First-principles data

formula	space group	system	theory	remark	E$_{f}$ [eV]
disodium hexachloropalladate (Na$_{2}$PdCl$_{6}$)	-	neutral Na antisite on the Pd site in a sheet, 36 atoms per supercell, pure elements as reference	r²SCAN	-	2.77
GeSi3C3Sn	C2	neutral Sn-on-Si antisite (next to 2 C), 32-atom cell, from the pure elements	PBEsol+D3(BJ)	doubtful: it includes the strain energy of another functional's geometry	1.84